First-principles data

- TaSi2(10-10) (P6422) on BeTe(110) (F-43m): r2SCAN+rVV10 shortest distance across 2.32 Å, interface dipole -0.59 eV
- largely disordered CuLu on amorphous HfO2 with 4.5 O/nm² between them: r2SCAN meta-GGA (remark: a learned potential made the glass) work function of the parted electrode 3.585 eV
- Ru3Zr gate electrode on ZrO2: r2SCAN meta-GGA (remark: a learned potential made the glass) work function of the parted electrode 3.822 eV, unrelaxed work of separation 3.055 J/m²
- CaGe2 on top of InGaAs2(110): r2SCAN meta-GGA interface energy -0.10 J/m²